Calculated properties

| Compound | System | Theory | Remark | Result |
|---|---|---|---|---|
| β-Si3N4(0001) with 6.0 NH2 and 6.0 NH per nm² | band of the rock of NH2 bonded to Si (one mode per cell) at the reacting site after the step N-H* + HfCl4 → N-HfCl3* + HCl, 1.5 nm² cell | r²SCAN+rVV10 | such values missed their lab check in r2SCAN+rVV10; the product may have lower forms; less sure, as it couples to atoms that were held | harmonic frequency 810 cm⁻¹; harmonic frequency with H replaced by D 688 cm⁻¹ |
| Ge(100)-(2×1) passivated with one I per dimer atom (two per dimer) | etch step (*Ge)2(*GeI)GeI + HF(g) → (*Ge)2(*GeI)GeF + HI(g) (HF replacing I), 1.28 nm² cell | HSE06-D3(BJ)//r²SCAN+rVV10 | not checked against measurements | adsorption energy of the reactant in the initial state, negative when bound -0.19 eV; energy of the separated products relative to the separated reactants 0.81 eV; reaction energy from the separated reactants to the adsorbed products, before desorption 0.40 eV; product desorption energy 0.41 eV |
| Sr/Sn co-doped zinc-blende GaN (16.7% Sr and 16.7% Sn, as fractions of cation sites) | stress-free, one quasi-random Ga32Sr8Sn8N48 cell | r²SCAN+rVV10 | - | effective number of nearest neighbors of N 3.4; mean bond distance of N to its bonded neighbours 1.993 angstrom |
| α-cristobalite SiO2(101) with 4.9 single silanols per nm² | reaction O-Si(OEt)3* + N2H4 → O-Si(OEt)2(NHNH2)* + EtOH (co-reactant's ligand exchange; following O-H* + Si(OEt)4 → O-Si(OEt)3* + EtOH; the grafted Si is bonded to one O of the surface), 1.63 nm² cell | HSE06-D3(BJ)//r²SCAN+rVV10 with a ωB97M-V cluster correction | not checked against measurements | pre-reaction adsorption energy (negative = energetically favorable) -0.86 eV; E_rxn (non-interacting reactants to non-interacting products) 0.53 eV; reaction energy from isolated reactants to adsorbed products (before desorption) -0.02 eV; desorption energy of the gas-phase product 0.55 eV |
| Cu_3 on clean InP(110) | lowest form found, unreacted with the surface | r²SCAN+rVV10 | this method missed its lab check; an atom lies within the surface; may include a change of the surface itself; includes the cost of raising sunken adatoms to the surface; the intact adatom is only metastable; rests on an intact structure that is metastable against reacting with the surface; the flat form isn't level | average adatom–adatom binding energy per atom of the cluster, isolated-adatom reference (positive = attractive) 0.41 eV |
| gaseous NbMe4 | name: tetramethylniobium | binary-encounter-Bethe (BEB) theory on G0W0 levels//ωB97X-D3(BJ) | not checked against measurements | σ_ion (total, electron impact, 50 eV) 19.4 Å²; σ_ion (total, electron impact, 70 eV) 20.1 Å²; σ_ion (total, electron impact, 100 eV) 19.2 Å²; σ_ion (total, electron impact, 200 eV) 14.8 Å²; σ_ion (total, electron impact, 500 eV) 8.52 Å²; σ_ion (total, electron impact, 1000 eV) 5.12 Å² |
| W(110), with half a layer of O in threefold hollows (2×1) | Cl atom (bonded to 3 W of the surface) of the adsorbed product of the step HfCl4 → HfCl3* + Cl*, coverage 0.88 per nm² | PBEsol ΔSCF on r²SCAN+rVV10 geometries | not checked against measurements; the product may have lower forms | ΔBE(Cl 2p3/2) vs. Cl bonded to Hf in HfCl4(g) (adsorbate-free surface work function Φ added) -1.71 eV |
| amorphous In-Ga oxide (In:Ga = 2:1) | O atom (bonded to 3 In and 1 Ga at 1.94 to 2.34 Å), defect-free, quenched sample 8 | HSE06 on r²SCAN geometries | such values missed their lab check; a learned potential made the glass | nuclear quadrupole coupling constant C_Q of ¹⁷O -2.55 MHz |